| crystal | space group | case | theory | remark | result |
|---|---|---|---|---|---|
| amorphous InGaZnO_x (In/Ga/Zn molar ratio 1/4/1) | - | In atom (bonded to 6 O; 3.95 Å from the defect) at an O vacancy holding one H (charge +1; as H on metal; the missing O was bonded to 3 Ga; nearest metals Ga at 1.7 Å, Ga at 1.9 Å, Ga at 2.4 Å, Ga at 3.6 Å and Ga at 3.8 Å) | HSE06 on r2SCAN geometries | such values missed their lab check, which had only other elements; a learned potential made the glass | quadrupole coupling constant C_Q of ¹¹⁵In 205 MHz |
| Ir(111) (clean surface) | - | ordered monolayer of the amine C4H11N (R-NH2 → RNH2*, R = butyl), 3.93 molecules per nm², 1 per cell | rev-vdW-DF2 | this kind of calculation missed its lab check; such changes were mostly too negative | ΔWF upon coating -3.10 eV |
| beta-Ga2O3 | C2/m | Mg on Ga's site next to Sn on Ga's site, charge 0, on the Ga site with 6 O at 1.94 to 2.07 Å, atom: O with 1 Ga at 1.82 Å, 1 Sn at 1.99 Å and 1 Mg at 2.04 Å, 2.0 Å from the defect | r2SCAN ΔSCF | such values missed their lab check | oxygen 1s core-electron binding energy minus its value at the same site in the defect-free lattice -0.06 eV; O 1s core-level shift with respect to the site-averaged pristine bulk value -0.29 eV; initial-state term of ΔE_B(O 1s) (defective minus perfect crystal, same site) -0.15 eV; final-state contribution to the O 1s core-level shift relative to the same site in the perfect crystal 0.09 eV |
| amorphous InGaZnO_x (In/Ga/Zn molar ratio 4/1/1) | - | O atom (bonded to 2 In and 1 Ga; 3.32 Å from the defect) at an O vacancy (charge 0; the missing O was bonded to 4 In; nearest metals In at 1.6 Å, In at 1.9 Å, In at 2.0 Å, In at 2.7 Å and In at 3.6 Å) | HSE06 on r2SCAN geometries | such values missed their lab check; a learned potential made the glass | ¹⁷O quadrupolar coupling constant C_Q 5.52 MHz |
| reaction Cu(hfac)(cod)* → Cu(CF3C(O)CC(CF3)O)(cod)* + H* on Al-terminated θ-CuAl2(001) precovered with 1.6 hfac per nm² | - | 1.83 nm² cell, cod: 1,5-cyclooctadiene, hfac: hexafluoroacetylacetonate | r2SCAN+rVV10//rev-vdW-DF2 | the same calculation in rev-vdW-DF2 missed its lab check on clean surfaces' barriers; the surface itself rearranges; the layer rearranges into a higher form than its reference, and a lower one may exist; an adsorbed state may be short-lived; it may split as it lands | activation energy from the adsorbed reactant 2.22 eV |
| β-Si3N4(0001) surface with 6.0 NH2 and 6.0 NH groups per nm² | - | N atom (in a molecule with no bond to the surface; bonded to 2 C and W; one of 2 alike) of intact adsorbed W(NtBu)2(NMe2)2, coverage 0.67 per nm² | r2SCAN ΔSCF on r2SCAN+rVV10 geometries | its lab check passed, but had no case like this | N 1s BE (vs. E_vac of the adsorbate-free surface, one-point calibration to experiment) 402.60 eV; N 1s CLS relative to the substrate component 2.18 eV; N 1s XPS shift due to initial-state effects, measured from the substrate's own peak 2.04 eV; final-state relaxation term in BE(N 1s) − BE(substrate N 1s) 0.14 eV |
| amorphous In-Zn-O with In:Zn = 1:5 | - | O atom (bonded to 4 Zn; 2.76 Å from the defect) at an O vacancy with one H 3.5 Å away (charge -1; as H on metal; the missing O was bonded to 1 In and 3 Zn; the metals nearest to the vacant site are In at 1.6 Å, Zn at 1.9 Å, Zn at 2.6 Å, Zn at 2.6 Å and Zn at 3.0 Å) | r²SCAN | not checked against measurements; a learned potential made the glass; metals trap two of the electrons, and in HSE06 such forms are almost never as stable as charge +1; includes a lasting rearrangement of the glass; without the cell's charged background, about 0.2 eV higher per unit of positive charge; with the core hole its sign may differ | ΔE_B(O 1s, initial state) with respect to the pristine-film O average -0.29 eV; O 1s BE shift (initial state only, same atom, defective minus pristine) -0.23 eV |
| zinc-blende InP | - | Na_In defect, net spin 1 μB at charge -1 and 0 μB at charge -2 | DD-r2SCAN + one-dimensional multiphonon theory with HSE06 coupling | from an extrapolated curve; near or past the s-wave limit, so it only shows fast capture; such values missed their lab check badly, and real capture can be far faster | hole capture cross section by direct multiphonon emission at 300 K for the defect in charge state -2 2.6e-14 cm² |
| reaction Al(CH3)3* → Al(CH3)2* + CH3* on Al-terminated Al3Ti(110) precovered with 3.6 N(CH3)2 per nm² | - | 1.4 nm² cell | harmonic transition-state theory on optB88-vdW//rev-vdW-DF2 | the same calculation in rev-vdW-DF2 missed its lab check on clean surfaces' barriers; an adsorbed state may be short-lived; it may split as it lands; the layer rearranges into a higher form than its reference, and a lower one may exist; the barrier may be far too high, as the top wasn't joined to the reactant; no saddle, as the path falls straight to the products; further bonds break past the saddle | log10(k_1/s⁻¹), forward step, T = 200 °C -1.1; log10(k_1/s⁻¹), forward step, T = 300 °C 0.9; log10(k_1/s⁻¹), forward step, T = 400 °C 2.2 |
| W(CH3)2(CH)* → W(CH3)(CH)* + CH3* on W(110) | - | - | rev-vdW-DF2 | an earlier saddle may be higher | length of the breaking W-C bond in the transition state 3.03 angstrom; ν‡ (magnitude of the imaginary frequency, fixed slab) 136 cm^-1; net QTAIM charge on the adsorbate in the transition state -1.24 e; ZPE correction to the forward barrier -0.01 eV |
| InAlP2 (P-4m2) at a substitutional Cd doping level of 1.4×10²¹/cm³ (12.5% of In positions) | - | ordered alloy, periodic array of neutral dopants, at the undoped r2SCAN lattice | r²SCAN | not checked against measurements | mean normal strain (ε_xx + ε_yy + ε_zz)/3 on freeing the cell -0.040 %; relative change in lattice parameter c on relaxing the cell 0.540 %; relative linear expansion perpendicular to c expected on cell optimization -0.331 %; linear lattice strain per unit dopant concentration -0.30 Å3; theoretical strain-induced band-gap shift (dopant lattice strain only) -0.032 eV |
| cubic GaAs | - | diffusion of the Se_As-V_As complex, path: the lowest for long-range travel, charge -2 | HSE | a rival form or path lies close; the same calculation in r2SCAN missed its lab check | lowest principal value of the elastic dipole difference, saddle point minus orientation-averaged ground state (positive = expansive) -21.5 eV; ΔP_2 (ΔP_1 ≤ ΔP_2 ≤ ΔP_3), principal values of the saddle-point elastic dipole minus the orientation-averaged ground-state dipole, positive = expansive 0.7 eV; largest principal value of the saddle-point elastic dipole tensor relative to the orientationally averaged ground-state dipole tensor (positive for lattice expansion) 5.9 eV |
| (101) surface of α-cristobalite SiO2 with 4.9 Q³ silanols/nm² | - | band of the bend of OH bonded to Si (mixed with the Si-O stretch of OH bonded to Si; motion of the slab's own bonds; one mode per cell) at the reacting site after the step O-HfBr3* + H → O-HfBr2* + HBr (earlier: HfBr4 binds at O-H and loses Br as HBr), 1.6 nm² cell | r2SCAN+rVV10 | such values missed their lab check in r2SCAN+rVV10; the product may have lower forms | ν̃_harm 924 cm^-1 |
| isolated Na atom on pristine W2N(001) (tetragonal, prototype β-Mo2N) | - | - | RPBE | the same calculation in r2SCAN+rVV10 missed its lab check on barriers; the surface is metastable, as it has a lower form | activation energy for adatom hopping along the easiest direction 0.134 eV |
| Zn solute at the bcc Mo Σ13 (510)[001] STGB | - | substituting for Mo, 3.95 solute atoms per nm² | r2SCAN + Landauer transport | this method missed its lab check on pure metals' clean boundaries; the solute changed the boundary's structure; may not be converged | solute-induced increase in specific grain boundary resistance 0.286 fΩ m²; RA 0.874 fΩ m²; electron reflection coefficient R (mean) 51.9 %; ballistic Landauer conductance per unit area 0.5941 ×10¹⁵ S/m² |
| HfZrO4 | Pc | Ag on Hf's site, net spin 2 μB at charge +1 and 1 μB at charge 0, in a metastable form at charge 0 | r²SCAN | the same atoms are lower as another defect; the spin is unsure; one charge would lose its carrier to a band; such energies were too low in their lab check | classical (Franck-Condon) emission energy for radiative electron capture at charge +1 3.75 eV |
| thermal ALD of nickel on Ni(111) from (η3-allyl)(η5-cyclopentadienyl)nickel, then NH3, then H2 | - | doses: 10 Pa for 2 s then 100 Pa for 10 s then 100 Pa for 10 s, with 5 s purges | a mean-field microkinetic model on rev-vdW-DF2 (worse than guessing on published processes) | this model missed its lab check; the model has no sink for the precursor's carbon, so any that stays limits growth; self-limited growth | net Ni gain per ALD cycle at a substrate temperature of 300 °C 2.1 atoms/nm²; net Ni gain per ALD cycle at a substrate temperature of 400 °C 2.2 atoms/nm² |
| amorphous In3GaZn2O8 capped with amorphous HfO2 | - | Zn atom (bonded to 3 O at 2.01 to 2.15 Å and 1 In at 2.65 Å; 1.7 Å from the defect's centre; 0.1 Å into the amorphous In3GaZn2O8 from the interface) at an O vacancy (charge 0; 0.4 Å into the amorphous HfO2 from the interface) in a stack | PBEsol ΔSCF on HSE06 geometries | atoms' shifts narrowly missed their lab check; one small model of the interface | Zn 2p chemical shift from the average binding energy in the bulk-like region of the amorphous In3GaZn2O8 in the absence of the defect -0.02 eV; Zn 2p binding energy shift due to initial-state effects, relative to the line averaged over the interior of the amorphous In3GaZn2O8 before the defect is introduced 0.52 eV; core-hole screening part of the zinc 2p XPS peak shift from the mean position inside the defect-free amorphous In3GaZn2O8 layer -0.54 eV |
| cubic C | Fd-3m | Li_C defect, net spin 2 μB at charge +1 and 3 μB at charge 0 | HSE06 + one-dimensional multiphonon theory | the spin is unsure; other routes probably dominate; depends on where the coupling is taken; such values missed their lab check badly, and real capture can be far faster | hole capture cross section by direct multiphonon emission at 300 K for the defect in charge state 0 1.7e-23 cm²; hole capture cross section by direct multiphonon emission at 150 K for the defect in charge state 0 1.2e-23 cm²; hole capture cross section by direct multiphonon emission at 450 K for the defect in charge state 0 3.8e-23 cm²; direct multiphonon rate coefficient for hole capture at T = 300 K into the defect with initial charge q = 0 2.5e-16 cm³/s; local Arrhenius activation energy of the cross-section for capturing a hole at charge 0, near 300 K 0.04 eV |
| substrate-free HfO2 film 8 cation layers thick, cut parallel to the (201) plane of the antipolar Pbca crystal | - | indexed on a 10.0 × 5.2 × 5.0 Å cell, with 3 H2O taken up on each face per 74 Å² cell | r2SCAN+rVV10 | not checked against measurements; sensitive to the arrangement of H | layer-averaged bond length for cation layer 1 (layer 1 at the face with the higher vacuum level) 2.077 angstrom; layer-averaged bond length for cation layer 2 (layer 1 at the face with the higher vacuum level) 2.133 angstrom; layer-averaged bond length for cation layer 3 (layer 1 at the face with the higher vacuum level) 2.132 angstrom; layer-averaged bond length for cation layer 4 (layer 1 at the face with the higher vacuum level) 2.132 angstrom; layer-averaged bond length for cation layer 5 (layer 1 at the face with the higher vacuum level) 2.132 angstrom; layer-averaged bond length for cation layer 6 (layer 1 at the face with the higher vacuum level) 2.132 angstrom |
| amorphous Ga-Zn oxide (Ga:Zn = 1:5) | - | Zn atom (bonded to 4 O at 2.00 to 2.18 Å), defect-free, quenched sample 7 | r²SCAN | such values missed their lab check; a learned potential made the glass | ⁶⁷Zn quadrupole coupling C_Q (eQV_zz/h) 27.1 MHz; asymmetry parameter of the nuclear quadrupole interaction 0.87 |
| first-order saddle point on the gas-phase ligand-exchange pathway from Ta(CH3)3Cl2 + Zn(C2H5)2 to Ta(C2H5)(CH3)2Cl2 + Zn(C2H5)(CH3) | - | singlet path, step 2 of 2 | ωB97X-D3(BJ) | - | imaginary frequency magnitude 42 cm^-1; d(Ta–Zn) of the additional bond between the reactants 2.82 angstrom; Mayer bond order of the additional Ta–Zn bond between the two reactants 0.14; d(Cl–Zn) of the additional bond between the reactants 2.36 angstrom; Mayer bond order of the additional Cl–Zn bond between the two reactants 0.49; total Hirshfeld charge of the reactant 1 fragment -0.10 e |
| zinc-blende AlAs | F-43m | (O_As–V_Al) defect complex, charge -2, C3v symmetry, local vibrational mode: the highest of 4, 2-fold degenerate | RPBE at r2SCAN's lattice | - | vibrational wavenumber in the harmonic approximation using a cell with 64 sites and a single k point 455 cm^-1 |
| wurtzite AlN | - | (Ca_Al–Si_Al) defect complex, charge +1, spin 1/2, about C1 symmetry, nucleus: Al with 4 N at 1.86 to 1.94 Å, 1.94 Å from the atom with the most spin | PBEsol on HSE06 geometries | - | e²qQ/h of ²⁷Al 7.76 MHz; Voronoi spin population of the atom 0.002 electrons |